{"formula": "TaN(100) (cubic, clean, distorted)", "case": "C atom (bonded to 3 H and Al) of intact adsorbed AlMe2(OiPr), coverage 0.65 per nm²", "xc": "r2SCAN ΔSCF on r2SCAN+rVV10 geometries", "remark": "not checked against measurements; the thin slab distorts; the surface is metastable, as it has a lower form; the slab is probably too thin, so it may be 0.4 eV off", "initial-state part of the C 1s shift (relative to C bonded to 3 H and Al in gaseous AlMe2(OiPr), after adding the adsorbate-free surface's work function) [eV]": 0.05}
{"formula": "clean m-ZrO₂(1̄11)", "case": "C atom (bonded to O and Co; one of 5 alike) of intact adsorbed dicobalt hexacarbonyl tert-butylacetylene, coverage 0.75 per nm²", "xc": "r2SCAN ΔSCF on r2SCAN+rVV10 geometries", "remark": "not checked against measurements; at best metastable, as a reacted form is lower", "initial-state part of the C 1s shift (relative to C bonded to O and Co in gaseous CCTBA, a mean over 6 such atoms) [eV]": -0.20}
{"formula": "hydroxyl-covered hexagonal La₂O₃(0001) bearing 10.0 OH groups per square nanometer", "case": "C atom (in C6H17N2OZr; bonded to 2 H, N and C; one of 2 alike) of the adsorbed product of the step O-Zr(NEtMe)3* + H2O → O-Zr(NEtMe)2(OH)* + HNEtMe (earlier: Zr(NEtMe)4 binds at O-H and loses NEtMe as HNEtMe), coverage 0.83 per nm²", "xc": "r2SCAN ΔSCF on r2SCAN+rVV10 geometries", "remark": "not checked against measurements; one of several forms of this termination; the surface is metastable, as it has a lower form; the product may have lower forms", "initial-state part of the C 1s shift (relative to C bonded to 2 H, N and C in gaseous Zr(NEtMe)4) [eV]": -0.44}